{"formula": "tetragonal AgMn2SnSe4", "sg": "I-42m", "xc": "r2SCAN+rVV10", "C11 [GPa]": 57.0, "C12 [GPa]": 44.9, "C13 [GPa]": 46.3, "C33 [GPa]": 61.8, "C44 [GPa]": 4.8, "C66 [GPa]": 14.2}
{"formula": "hexagonal CaMgSn", "sg": "P-62m", "xc": "r²SCAN", "C11 [GPa]": 90.8, "C12 [GPa]": 17.9, "C13 [GPa]": 23.0, "C33 [GPa]": 92.9, "C44 [GPa]": 40.4}
{"formula": "Ti2TaNb", "sg": "F-43m", "xc": "r²SCAN", "C11 [GPa]": 186, "C12 [GPa]": 121, "C44 [GPa]": 26.9}
{"formula": "monoclinic Ba2GaSbAs", "sg": "P21/m", "xc": "r2SCAN+rVV10", "C44 [GPa]": 20.6, "C55 [GPa]": 14.2, "C66 [GPa]": 13.9, "C15 [GPa]": 4.5, "C25 [GPa]": -5.2, "C35 [GPa]": 3.4}
{"formula": "MnFeP2", "sg": "Pmn21", "xc": "r²SCAN", "C44 [GPa]": 118, "C55 [GPa]": 105, "C66 [GPa]": 127}
{"formula": "orthorhombic Ca2Ni2In", "sg": "Immm", "xc": "r²SCAN", "C44 [GPa]": 22.8, "C55 [GPa]": 30.0, "C66 [GPa]": 34.2}
{"formula": "triclinic La8RuAg2C", "sg": "P-1", "xc": "r²SCAN", "C45 [GPa]": 2.8, "C46 [GPa]": 1.1, "C56 [GPa]": 0.8}
{"formula": "tetragonal Ca2MgRh2", "sg": "P4/mbm", "xc": "r²SCAN", "C11 [GPa]": 102, "C12 [GPa]": 56.1, "C13 [GPa]": 41.0, "C33 [GPa]": 104, "C44 [GPa]": 31.4, "C66 [GPa]": 39.9}